Calculated properties

## disordered RuO2 layer on Ru(0001), with 3.8 OH per nm² (a model of ruthenium's native oxide), reaction O-H* + Ru(tmm)(CO)3 → O-Ru(CO)3(tmm·H)* (Ru(tmm)(CO)3 = tricarbonyl(trimethylenemethane)ruthenium) at a full inhibitor layer of bis(dimethylamino)dimethylsilane (bound by SiMe2(NMe2)2 + H* → SiC4H12N* + C2H7N; 1.9 per nm²), 1.57 nm² cell
optB88-vdW//r²SCAN+rVV10 results
remark: not checked against measurements; its electronic state is in doubt; one patch of a glass that a learned potential made; other bonds change too
reaction energy with the products still adsorbed, referenced to the separated reactants: 0.57 eV